Calculated properties

Q: What does r²SCAN+rVV10 give for Si-doped wurtzite AlN with Si on 6.25% of cation sites and charge-compensating vacancies on 2.08% of cation sites (zero stress, single Al44Si3N48 SQS, homogeneous polarization switching via the nonpolar h-BN-like phase) (remark: not checked against measurements)?
A: The activation barrier for ferroelectric switching is 220.1 meV per formula unit, the ΔE(reversed − initial), same dopant site occupancy is -0.3 meV per formula unit and the Ps along c (ΔP/2) is 136.7 μC/cm².

Q: What does PBEsol give for polar orthorhombic (Pca21) Hf0.5Zr0.5O2 with Ce on 6.25% of the cation sites ((001) film at -2% biaxial strain, one quasi-random Hf15Zr15Ce2O64 cell, lowest unconstrained path found for polarization reversal in 32 formula units) (remark: not checked against measurements)?
A: The activation barrier for ferroelectric switching is 31.6 meV per formula unit.

Task: estimate the r2SCAN result for polar Pca2₁ Hf0.5Zr0.5O2 with cation-site Gd and anion-site F fractions of 3.12% and 1.56% respectively (zero external stress, one special quasi-random Zr16Hf15GdO63F cell, domain-wall-free switching with interchange of the spacer and polar layers) (remark: not checked against measurements; another path to the same state is lower).
Answer: activation barrier for ferroelectric switching 71.2 meV per formula unit

Q: What does HSE06 on r²SCAN+rVV10 geometries give for Sn-doped polar orthorhombic (Pca2_1) HfO2 with Sn on 6.25% of the cation sites and uncompensated vacancies on 1.56% of the O sites (zero stress, one Hf30Sn2O63 SQS supercell, best unconstrained minimum-energy path found for switching 32 f.u.) (remark: not checked against measurements; the path passes a structure below both polar states; the saddle is unconfirmed; a path that begins at a vacancy wasn't tried)?
A: The activation barrier for ferroelectric switching is 76.3 meV per formula unit.

Q: What does r²SCAN+rVV10 give for ZrO2 (polar orthorhombic, No. 29) doped with Ga and Nb on 6.25% and 6.25% of the cation sites respectively (no applied stress, one quasirandom Zr28Ga2Nb2O64 supercell, single-domain homogeneous reversal, Pbcm-mediated, O crossing from one side of the cation planes to the other) (remark: not checked against measurements)?
A: The activation barrier for ferroelectric switching is 119.8 meV per formula unit, the ΔE(reversed − initial), same dopant site occupancy is 3.7 meV per formula unit and the Ps along c (ΔP/2) is 72.6 μC/cm².

Q: What does r²SCAN+rVV10 give for polar orthorhombic (Pca21) Hf0.5Zr0.5O2 with Ga on 6.25% of the cation sites and compensating vacancies on 1.56% of the O sites ((111) film at -1% biaxial strain, one quasi-random Hf15Zr15Ga2O63 cell, uniform polarization reversal with the polar and spacer layers swapping roles) (remark: not checked against measurements)?
A: The activation barrier for ferroelectric switching is 34.7 meV per formula unit, the ΔE(reversed − initial), same dopant site occupancy is 18.0 meV per formula unit, the Ps along c (ΔP/2) is 44.1 μC/cm² and the Ps along the film normal is 26.1 μC/cm².

Task: estimate the r²SCAN+rVV10 result for the polar Pca2₁ phase of Hf0.5Zr0.5O2 with 12.5 cat.% In and compensating vacancies on 3.12% of O sites (stress-free, single Hf14Zr14In4O62 special quasirandom structure, collective polarization reversal through the nonpolar tetragonal intermediate) (remark: not checked against measurements; the tetragonal structure is distorted).
Answer: activation barrier for ferroelectric switching 30.1 meV per formula unit, ΔE(reversed − initial), same dopant site occupancy 9.1 meV per formula unit and Ps along c (ΔP/2) 42.4 μC/cm²

Q: What does r²SCAN+rVV10 give for HfO2 (polar orthorhombic, No. 29) doped with Sc and Ta on 3.12% and 3.12% of the cation sites respectively (zero external stress, one special quasi-random Hf30ScTaO64 cell, domain-wall-free switching with interchange of the spacer and polar layers) (remark: not checked against measurements)?
A: The activation barrier for ferroelectric switching is 85.9 meV per formula unit, the ΔE(reversed − initial), same dopant site occupancy is -0.2 meV per formula unit and the Ps along c (ΔP/2) is 54.1 μC/cm².

Task: estimate the HSE06 on r²SCAN+rVV10 geometries result for wurtzite GaN co-doped with Ca (16.7% of cation sites) and Si (16.7% of cation sites) (zero stress, single Ga32Ca8Si8N48 SQS, homogeneous polarization switching via the nonpolar h-BN-like phase) (remark: not checked against measurements).
Answer: activation barrier for ferroelectric switching 420.6 meV per formula unit

Q: What does r²SCAN+rVV10 give for polar orthorhombic (Pca21) ZrO2 with Sr on 6.25% of the cation sites and compensating vacancies on 3.12% of the O sites, with the dopants filling adjacent cation planes in turn, normal to the polar phase's b axis (stress-free, Zr30Sr2O62 cell, uniform polarization reversal with oxygen crossing the cation planes, through Pbcm) (remark: not checked against measurements)?
A: The activation barrier for ferroelectric switching is 164.0 meV per formula unit, the ΔE(reversed − initial), same dopant site occupancy is -0.1 meV per formula unit and the Ps along c (ΔP/2) is 63.5 μC/cm².

Q: What does r2SCAN give for wurtzite-structure Al0.83Sc0.17N with 4.17% of its cation sites occupied by Y (zero stress, single Al38Sc8Y2N48 SQS, homogeneous polarization switching via the nonpolar h-BN-like phase) (remark: not checked against measurements)?
A: The activation barrier for ferroelectric switching is 170.9 meV per formula unit and the ΔE(reversed − initial), same dopant site occupancy is 0.9 meV per formula unit.

Q: What does r²SCAN+rVV10 give for polar orthorhombic (Pca21) HfO2 with Zr on 75% of the cation sites, with the dopants filling adjacent cation planes in turn, normal to the polar phase's a axis (stress-free, Zr24Hf8O64 cell, uniform polarization reversal with oxygen crossing the cation planes, through Pbcm) (remark: not checked against measurements)?
A: The activation barrier for ferroelectric switching is 138.4 meV per formula unit, the ΔE(reversed − initial), same dopant site occupancy is 0.0 meV per formula unit and the Ps along c (ΔP/2) is 66.8 μC/cm².

Task: estimate the PBEsol result for the polar Pca2₁ phase of HfO2 with 3.12 cat.% Mg and compensating vacancies on 1.56% of O sites ((111) film, +2% biaxial strain, Hf31MgO63 SQS cell, homogeneous polarization switching with polar and spacer layers interchanged) (remark: not checked against measurements; another path to the same state is lower).
Answer: activation barrier for ferroelectric switching 62.0 meV per formula unit

Task: estimate the HSE06 on r²SCAN+rVV10 geometries result for polar orthorhombic (Pca21) Hf0.5Zr0.5O2 with Gd on 6.25% of the cation sites, Si on 3.12% of the cation sites and compensating vacancies on 1.56% of the O sites (stress-free, one quasi-random Zr15Hf14Gd2SiO63 cell, uniform polarization reversal with the polar and spacer layers swapping roles) (remark: not checked against measurements; includes an atom's hop to another site).
Answer: activation barrier for ferroelectric switching 29.8 meV per formula unit

Task: estimate the HSE06 on r²SCAN+rVV10 geometries result for wurtzite AlN co-doped with Sr (4.17% of cation sites) and Sn (4.17% of cation sites) (zero stress, one Al44Sr2Sn2N48 SQS supercell, best unconstrained minimum-energy path found for switching 48 f.u.) (remark: not checked against measurements).
Answer: activation barrier for ferroelectric switching 80.7 meV per formula unit

Task: estimate the r2SCAN result for polar orthorhombic (Pca21) Hf0.25Zr0.75O2 with uncompensated vacancies on 1.56% of the O sites (stress-free, one quasi-random Zr24Hf8O63 cell, uniform polarization reversal with oxygen crossing the cation planes, through Pbcm) (remark: not checked against measurements).
Answer: activation barrier for ferroelectric switching 143.9 meV per formula unit, ΔE(reversed − initial), same dopant site occupancy 0.6 meV per formula unit and Ps along c (ΔP/2) 67.5 μC/cm²